- tungsten carbide (WC) (P-6m2, No. 187), Be substitutional on C: r²SCAN Bader charge of Be 1.35 e, magnetic moment of Be 0 μB, relaxation volume 3.9 Å³, shortest Be-W distance 2.25 Å, shortest Be-C distance 2.83 Å
- titanium boride (TiB₂) (P6/mmm, No. 191), Beᵢ diffusion: r²SCAN Bader charge of Be (in the lowest state) 1.42 e, magnetic moment of Be (in the lowest state) 0 μB, relaxation volume (in the lowest state) 11.9 Å³, shortest Be-B distance (in the lowest state) 1.79 Å
- aluminum nitride (AlN), Be substitutional on Al complexed with an Y substitutional on Al, charge -1, atom: Be with 4 N at 1.74 to 2.03 Å, part of the defect: r²SCAN Bader charge of Be (ground state) 1.70 e
- ruthenium silicide (RuSi) (Pm-3m, No. 221), Beᵢ diffusion: r²SCAN Bader charge of Be (in the lowest state) 1.39 e, magnetic moment of Be (in the lowest state) 0 μB, relaxation volume (in the lowest state) 13.2 Å³, shortest Be-Si distance (in the lowest state) 1.93 Å, shortest Be-Ru distance (in the lowest state) 2.15 Å
- niobium boride (NbB₂) (P6/mmm, No. 191), Beᵢ diffusion: r²SCAN Bader charge of Be (at the transition state) 1.41 e, magnetic moment of Be (at the transition state) 0 μB, relaxation volume (at the transition state) 10.9 Å³, shortest Be-B distance (at the transition state) 1.71 Å, shortest Be-Nb distance (at the transition state) 2.04 Å
- titanium silicide (TiSi) (Pnma, No. 62), Beᵢ diffusion, b < c < a: r²SCAN Bader charge of Be (in the lowest state) 0.93 e, magnetic moment of Be (in the lowest state) 0 μB, relaxation volume (in the lowest state) 7.8 Å³, shortest Be-Ti distance (in the lowest state) 2.23 Å, shortest Be-Si distance (in the lowest state) 2.23 Å
- MoSi2 (I4/mmm), Be migration by the interstitial mechanism: r²SCAN Bader charge of Be (in the lowest state) 1.35 e, magnetic moment of Be (in the lowest state) 0 μB, relaxation volume (in the lowest state) 9.3 Å³, shortest Be-Si distance (in the lowest state) 2.02 Å, shortest Be-Mo distance (in the lowest state) 2.50 Å